Simulation summary

According to r2SCAN, Mg<sub>2</sub>ZnC<sub>3</sub>N<sub>6</sub> [C2/m] (pressurized to 8 GPa) (remark: without LO-TO splitting) has an ω<sub>max</sub>(Γ) of 2172 cm⁻¹. According to r2SCAN, Mg<sub>2</sub>SnGeSe<sub>6</sub> [R3] (remark: without LO-TO splitting) has an ω<sub>max</sub>(Γ) of 253 cm⁻¹. At the SevenNet-l3i5 (machine-learned potential) level, aluminum arsenate [Cmcm] (remark: without LO-TO splitting) shows an ω<sub>max</sub>(Γ) of 891 cm⁻¹. According to r²SCAN+D3(BJ), osmium tetroxide [I-42m] (pressurized to 4 GPa) (remark: without LO-TO splitting) has an ω<sub>max</sub>(Γ) of 1034 cm⁻¹. At the MACE-MPA-0 (machine-learned potential) level, Ti<sub>2</sub>W<sub>3</sub> [R-3m] (biaxial ε<sub>∥</sub> = +1%, (0001) plane) (remark: without LO-TO splitting) shows an ω<sub>max</sub>(Γ) of 267 cm⁻¹. At the PBEsol level, Hg2ZnSSe2 [P3m1] (remark: without LO-TO splitting) shows an ω<sub>max</sub>(Γ) of 312 cm⁻¹. At the PBEsol level, CdBe2S2Se [Imm2] (+1.6% uniaxial strain along [100], other dimensions held) (remark: without LO-TO splitting) shows an ω<sub>max</sub>(Γ) of 554 cm⁻¹. At the r²SCAN+D3(BJ) level, AsPO<sub>2</sub>F<sub>6</sub> [P-1] (remark: without LO-TO splitting) shows an ω<sub>max</sub>(Γ) of 1205 cm⁻¹. According to PBEsol, InAl<sub>3</sub>As<sub>2</sub>Sb<sub>2</sub> [R3m] (biaxial ε<sub>∥</sub> = -1.5%, (0001) plane) (remark: without LO-TO splitting) has an ω<sub>max</sub>(Γ) of 365 cm⁻¹. At the HSE06 level, ScRuNiIn [F-43m] (remark: without LO-TO splitting) shows an ω<sub>max</sub>(Γ) of 245 cm⁻¹. At the PBEsol level, Pb2Hg2S3Se [R-3m] (remark: without LO-TO splitting) shows an ω<sub>max</sub>(Γ) of 217 cm⁻¹. According to MACE-MPA-0 (machine-learned potential), KLiCdO<sub>2</sub> [P3m1] (remark: without LO-TO splitting) has an ω<sub>max</sub>(Γ) of 474 cm⁻¹. At the r2SCAN level, In4NP3 [Amm2] (remark: without LO-TO splitting) shows an ω<sub>max</sub>(Γ) of 451 cm⁻¹. At the vdW-DF2 level, antiperovskite Sr<sub>3</sub>PbO (biaxial ε<sub>∥</sub> = -1%, (110) plane) (remark: without LO-TO splitting) shows an ω<sub>max</sub>(Γ) of 243 cm⁻¹. According to LDA, Zr<sub>2</sub>AgAl [P4/mmm] (remark: without LO-TO splitting) has an ω<sub>max</sub>(Γ) of 306 cm⁻¹. At the r2SCAN level, MgTa<sub>2</sub>S<sub>6</sub> [C2/m] (remark: without LO-TO splitting) shows an ω<sub>max</sub>(Γ) of 493 cm⁻¹. According to HSE06, NiInCu2 [I-4m2] (remark: without LO-TO splitting) has an ω<sub>max</sub>(Γ) of 217 cm⁻¹. At the PET-OMat-S (machine-learned potential) level, barium hexafluorozirconate [Cmme] (biaxial ε<sub>∥</sub> = +1.5%, (001) plane) (remark: without LO-TO splitting) shows an ω<sub>max</sub>(Γ) of 533 cm⁻¹. According to optPBE-vdW, K<sub>2</sub>PtSb<sub>2</sub> [Cmcm] (remark: without LO-TO splitting) has an ω<sub>max</sub>(Γ) of 196 cm⁻¹. According to PET-OMAD-S (machine-learned potential), Nb<sub>6</sub>CN<sub>2</sub> [P312] (remark: without LO-TO splitting) has an ω<sub>max</sub>(Γ) of 634 cm⁻¹. According to PET-OMat-S (machine-learned potential), Fe<sub>8</sub>Co<sub>2</sub>AlSn [I4/mmm] (remark: without LO-TO splitting) has an ω<sub>max</sub>(Γ) of 316 cm⁻¹. According to MACE-MPA-0 (machine-learned potential), YRuGa<sub>5</sub> [P4/mmm] (remark: without LO-TO splitting) has an ω<sub>max</sub>(Γ) of 235 cm⁻¹. At the r2SCAN level, Pd<sub>3</sub>Cu<sub>2</sub>Ge [Cmmm] (remark: without LO-TO splitting) shows an ω<sub>max</sub>(Γ) of 217 cm⁻¹. According to r2SCAN, Na<sub>2</sub>ZrBr<sub>6</sub> [Fm-3m] (remark: without LO-TO splitting) has an ω<sub>max</sub>(Γ) of 232 cm⁻¹. According to PBEsol, Ga<sub>4</sub>BAs<sub>5</sub> [I-4m2] (+2% strain along [100], no Poisson relaxation) (remark: without LO-TO splitting) has an ω<sub>max</sub>(Γ) of 556 cm⁻¹. At the EAM (force field) level, Ta3Ag [Pm-3n] (remark: without LO-TO splitting) shows an ω<sub>max</sub>(Γ) of 200 cm⁻¹. At the r2SCAN level, La<sub>3</sub>LuNa<sub>4</sub>O<sub>4</sub> [I4mm] (remark: without LO-TO splitting) shows an ω<sub>max</sub>(Γ) of 526 cm⁻¹. According to r2SCAN, Zn<sub>6</sub>S<sub>3</sub>Se<sub>2</sub>Te [P3m1] (biaxial ε<sub>∥</sub> = -0.75%, (0001) plane) (remark: without LO-TO splitting) has an ω<sub>max</sub>(Γ) of 333 cm⁻¹. At the LDA level, NbVMo2 [Fm-3m] (remark: without LO-TO splitting) shows an ω<sub>max</sub>(Γ) of 281 cm⁻¹. At the r2SCAN level, YNiRh [P-6m2] (remark: without LO-TO splitting) shows an ω<sub>max</sub>(Γ) of 300 cm⁻¹. According to PBEsol, LiHg<sub>2</sub>BSe<sub>4</sub> [I-4] (+3% biaxial (001) strain at constant perpendicular cell length) (remark: without LO-TO splitting) has an ω<sub>max</sub>(Γ) of 534 cm⁻¹. According to HSE03, Rh<sub>2</sub>In<sub>3</sub> [P-3m1] (pressurized to 8 GPa) (remark: without LO-TO splitting) has an ω<sub>max</sub>(Γ) of 220 cm⁻¹.